{"compound": "nickel titanate", "space_group": "R32, no. 155", "system": "R32 ordering, 75% unlike pairs", "method": "HSE06 hybrid DFT", "calculated bandgap [eV]": 3.3}
{"compound": "strontium aluminum niobate", "space_group": "Fm-3m, no. 225", "system": "uniaxial ε_[111] = +3.6%, ε_⊥ = 0", "method": "HSE06 hybrid DFT", "calculated bandgap [eV]": 4.5}
{"compound": "La4Ni3PtO10", "space_group": "P-1", "system": "-3% biaxial strain in the (001) plane, other dimensions held", "method": "r2SCAN meta-GGA", "calculated bandgap [eV]": 0.4}
{"compound": "CsLaCdSe3", "space_group": "Cmcm, no. 63", "system": "at the lattice parameters of CsLaCdTe3", "method": "HSE06 hybrid DFT", "calculated bandgap [eV]": 2.8}
{"compound": "SrCaPb", "space_group": "Pnma, no. 62", "system": "+2.4% shear deformation between [010] and [001]", "method": "r2SCANh", "calculated bandgap [eV]": 0.9}
{"compound": "MgHgTe2", "space_group": "Pmn2_1, no. 31", "system": "under uniaxial strain of +0.75% in the [010] direction", "method": "HSE06 hybrid DFT", "calculated bandgap [eV]": 1.3}
{"compound": "zinc gallium selenide", "space_group": "Fd-3m, no. 227", "method": "r2SCAN0", "calculated bandgap [eV]": 2.4, "observed": "ZnGa2Se4 (phase not stated): band gap = 2.2 eV (298 K, approximate)"}
{"compound": "Tl2CuCl2Br2", "space_group": "I4/mmm", "system": "+2% biaxial strain in the (110) plane", "method": "DFT (PBEsol)", "calculated bandgap [eV]": 0.0}
{"compound": "Cd8S6TeSe", "space_group": "Pm, no. 6", "method": "TASK", "calculated bandgap [eV]": 2.4}
{"compound": "Ba4Ga6O12S", "space_group": "I-43m, no. 217", "method": "HSE06 hybrid DFT", "calculated bandgap [eV]": 3.5}
{"compound": "Si2GeSn", "space_group": "P2/m, no. 10", "method": "HSE06 hybrid DFT", "calculated bandgap [eV]": 0.2}
{"compound": "RaMgSbH", "space_group": "P3m1, no. 156", "system": "at the lattice parameters of RaMgAsH", "method": "r2SCAN+SOC", "calculated bandgap [eV]": 2.0}
{"compound": "CrHfF6", "space_group": "I4/mmm, no. 139", "system": "at 6 GPa", "method": "CAM-B3LYP", "remark": "doubtful", "calculated bandgap [eV]": 6.4}
{"compound": "Co3Au3Sn2", "space_group": "P-4m2, no. 115", "method": "r2SCAN meta-GGA", "calculated bandgap [eV]": 0.0}
{"compound": "BaSrLaTaO6", "space_group": "Cm", "system": "+3% uniaxial strain along [001], other dimensions held", "method": "HSE06 hybrid DFT", "calculated bandgap [eV]": 5.1}
{"compound": "W2Mo2CrN5", "space_group": "P3m1, no. 156", "system": "at 10 GPa", "method": "r2SCAN meta-GGA", "calculated bandgap [eV]": 0.0}
{"compound": "germanium diselenide", "space_group": "I-42d, no. 122", "system": "at 6 GPa", "method": "DFT (PBEsol)", "calculated bandgap [eV]": 0.3, "observed": "GeSe2 (amorphous, glass) at ambient pressure: optical gap = 2.24 eV (approximate)"}
{"compound": "Rb2SrZn2S4", "space_group": "C2/m, no. 12", "method": "RS-DDH", "calculated bandgap [eV]": 3.9}
{"compound": "NbRuSi", "space_group": "P-62m", "method": "N12-SX", "calculated bandgap [eV]": 0.0, "observed": "NbRuSi (TiFeSi type, oI36, Ima2): band gap = 0 eV (a metal, no gap)"}
{"compound": "Hg3SSe2", "space_group": "P3m1, no. 156", "system": "under uniaxial strain of +2% in the [0001] direction", "method": "r2SCAN meta-GGA", "calculated bandgap [eV]": 0.0}
{"compound": "SnAsTe3", "space_group": "P2_1/m, no. 11", "method": "HSE06 hybrid DFT", "calculated bandgap [eV]": 0.0}
{"compound": "WGeO4", "space_group": "P-42_1m, no. 113", "method": "vdW-DF-cx", "calculated bandgap [eV]": 0.0}
{"compound": "Zr6IrSb2", "space_group": "P-62m, no. 189", "system": "ε_biax = -2.4% in the (0001) plane", "method": "r2SCAN meta-GGA", "calculated bandgap [eV]": 0.0}
{"compound": "Na7Ag5Sb4O16", "space_group": "P2, no. 3", "method": "HSE06 hybrid DFT", "calculated bandgap [eV]": 1.9}